CaRhSi2 in Pnma by DFT-r2SCAN → Fermi-level DOS projected onto Ca 3d orbitals (per eV per Ca atom) 0.30, Fermi-level DOS projected onto Rh 4d orbitals (per eV per Rh atom) 0.61, Fermi-level DOS projected onto Si 3p orbitals (per eV per Si atom) 0.35
La8Co2Pt3 in C2/m by DFT-r2SCAN → Fermi-level DOS projected onto La 5d orbitals (per eV per La atom) 0.85, Fermi-level DOS projected onto La 4f orbitals (per eV per La atom) 0.085, Fermi-level DOS projected onto Co 3d orbitals (per eV per Co atom) 0.19, Fermi-level DOS projected onto Pt 5d orbitals (per eV per Pt atom) 0.070
Mn12P7Tm2 in P-6 by DFT-r2SCAN → Fermi-level DOS projected onto Tm 5d orbitals (per eV per Tm atom) 0.46, Fermi-level DOS projected onto Mn 3d orbitals (per eV per Mn atom) 0.71, Fermi-level DOS projected onto P 3p orbitals (per eV per P atom) 0.11
Cr4VW3 in P4/mmm by DFT-r2SCAN → Fermi-level DOS projected onto V 3d orbitals (per eV per V atom) 0.36, Fermi-level DOS projected onto W 5d orbitals (per eV per W atom) 0.16, Fermi-level DOS projected onto Cr 3d orbitals (per eV per Cr atom) 0.30
ordered Ca4Sb0.5As2.5 in I-4 by r2SCAN+rVV10 → Fermi-level DOS projected onto Ca 3d orbitals (per eV per Ca atom) 0.27, Fermi-level DOS projected onto Sb 5s orbitals (per eV per Sb atom) 0.006, Fermi-level DOS projected onto Sb 5p orbitals (per eV per Sb atom) 1.99, Fermi-level DOS projected onto As 4s orbitals (per eV per As atom) 0.005, Fermi-level DOS projected onto As 4p orbitals (per eV per As atom) 1.01
Cu2MgO4 in P3m1 by DFT-r2SCAN → Fermi-level DOS projected onto Cu 3d orbitals (per eV per Cu atom) 0.23, Fermi-level DOS projected onto O 2p orbitals (per eV per O atom) 0.17
CoIr6Rh5 in Immm by DFT-r2SCAN → Fermi-level DOS projected onto Co 3d orbitals (per eV per Co atom) 1.03, Fermi-level DOS projected onto Rh 4d orbitals (per eV per Rh atom) 1.01, Fermi-level DOS projected onto Ir 5d orbitals (per eV per Ir atom) 0.94
Mo2N6Y3 in I4/mmm by DFT-r2SCAN → Fermi-level DOS projected onto Y 4d orbitals (per eV per Y atom) 0.22, Fermi-level DOS projected onto Mo 4d orbitals (per eV per Mo atom) 0.90, Fermi-level DOS projected onto N 2p orbitals (per eV per N atom) 0.17
Fe4MgSn6 in I-42m by DFT-r2SCAN → Fermi-level DOS projected onto Fe 3d orbitals (per eV per Fe atom) 0.64, Fermi-level DOS projected onto Sn 5s orbitals (per eV per Sn atom) 0.047, Fermi-level DOS projected onto Sn 5p orbitals (per eV per Sn atom) 0.25
AgZn8 in I4/mmm by DFT-r2SCAN → Fermi-level DOS projected onto Ag 4d orbitals (per eV per Ag atom) 0.061, Fermi-level DOS projected onto Zn 3d orbitals (per eV per Zn atom) 0.010
Cu5La12Sn in Immm by DFT-r2SCAN → Fermi-level DOS projected onto La 5d orbitals (per eV per La atom) 1.06, Fermi-level DOS projected onto La 4f orbitals (per eV per La atom) 0.098, Fermi-level DOS projected onto Cu 3d orbitals (per eV per Cu atom) 0.13, Fermi-level DOS projected onto Sn 5s orbitals (per eV per Sn atom) 0.020, Fermi-level DOS projected onto Sn 5p orbitals (per eV per Sn atom) 0.24
Cu4Pd2Y3 in C2/m by DFT-r2SCAN → Fermi-level DOS projected onto Y 4d orbitals (per eV per Y atom) 0.99, Fermi-level DOS projected onto Pd 4d orbitals (per eV per Pd atom) 0.14, Fermi-level DOS projected onto Cu 3d orbitals (per eV per Cu atom) 0.087
Ag3F7Rh in Cm by DFT-r2SCAN → Fermi-level DOS projected onto Ag 4d orbitals (per eV per Ag atom) 0.86, Fermi-level DOS projected onto Rh 4d orbitals (per eV per Rh atom) 1.65, Fermi-level DOS projected onto F 2p orbitals (per eV per F atom) 0.27
CoMgPtTi in F-43m by DFT-r2SCAN → Fermi-level DOS projected onto Ti 3d orbitals (per eV per Ti atom) 0.59, Fermi-level DOS projected onto Co 3d orbitals (per eV per Co atom) 0.18, Fermi-level DOS projected onto Pt 5d orbitals (per eV per Pt atom) 0.14
Ga4La2Pd5 in Fmmm by DFT-r2SCAN → Fermi-level DOS projected onto La 5d orbitals (per eV per La atom) 1.00, Fermi-level DOS projected onto La 4f orbitals (per eV per La atom) 0.10, Fermi-level DOS projected onto Pd 4d orbitals (per eV per Pd atom) 0.30, Fermi-level DOS projected onto Ga 4s orbitals (per eV per Ga atom) 0.048, Fermi-level DOS projected onto Ga 4p orbitals (per eV per Ga atom) 0.50
Ta6O in C2/m by DFT-r2SCAN → Fermi-level DOS projected onto Ta 5d orbitals (per eV per Ta atom) 0.55, Fermi-level DOS projected onto O 2p orbitals (per eV per O atom) 0.035
Ag4Au2Ba3 in C2/m by DFT-r2SCAN → Fermi-level DOS projected onto Ba 5d orbitals (per eV per Ba atom) 0.45, Fermi-level DOS projected onto Ag 4d orbitals (per eV per Ag atom) 0.021, Fermi-level DOS projected onto Au 5d orbitals (per eV per Au atom) 0.032
F5S2V in P1 by r2SCAN+U+rVV10 → Fermi-level DOS projected onto V 3d orbitals (per eV per V atom) 2.14, Fermi-level DOS projected onto S 3p orbitals (per eV per S atom) 0.23, Fermi-level DOS projected onto F 2p orbitals (per eV per F atom) 0.11
B6Cr2Ni3 in Amm2 by DFT-r2SCAN → Fermi-level DOS projected onto Cr 3d orbitals (per eV per Cr atom) 1.22, Fermi-level DOS projected onto Ni 3d orbitals (per eV per Ni atom) 0.55, Fermi-level DOS projected onto B 2p orbitals (per eV per B atom) 0.14
GaIrRhTa in I-4m2 by DFT-r2SCAN → Fermi-level DOS projected onto Ta 5d orbitals (per eV per Ta atom) 0.29, Fermi-level DOS projected onto Rh 4d orbitals (per eV per Rh atom) 0.19, Fermi-level DOS projected onto Ir 5d orbitals (per eV per Ir atom) 0.13, Fermi-level DOS projected onto Ga 4s orbitals (per eV per Ga atom) 0.004, Fermi-level DOS projected onto Ga 4p orbitals (per eV per Ga atom) 0.090
IrNiTa in P63/mmc by DFT-r2SCAN → Fermi-level DOS projected onto Ta 5d orbitals (per eV per Ta atom) 0.20, Fermi-level DOS projected onto Ni 3d orbitals (per eV per Ni atom) 0.10, Fermi-level DOS projected onto Ir 5d orbitals (per eV per Ir atom) 0.21
Lu2Rh2O7 in Fd-3m by DFT-r2SCAN → Fermi-level DOS projected onto Lu 5d orbitals (per eV per Lu atom) 0.034, Fermi-level DOS projected onto Lu 4f orbitals (per eV per Lu atom) 0.004, Fermi-level DOS projected onto Rh 4d orbitals (per eV per Rh atom) 0.84, Fermi-level DOS projected onto O 2p orbitals (per eV per O atom) 0.14
Ni2IrZn8 in C2/m by DFT-r2SCAN → Fermi-level DOS projected onto Ni 3d orbitals (per eV per Ni atom) 0.37, Fermi-level DOS projected onto Ir 5d orbitals (per eV per Ir atom) 0.42, Fermi-level DOS projected onto Zn 3d orbitals (per eV per Zn atom) 0.007
IrRh2Zn3Zr3 in P-62m by DFT-r2SCAN → Fermi-level DOS projected onto Zr 4d orbitals (per eV per Zr atom) 1.09, Fermi-level DOS projected onto Rh 4d orbitals (per eV per Rh atom) 0.32, Fermi-level DOS projected onto Ir 5d orbitals (per eV per Ir atom) 0.60, Fermi-level DOS projected onto Zn 3d orbitals (per eV per Zn atom) 0.014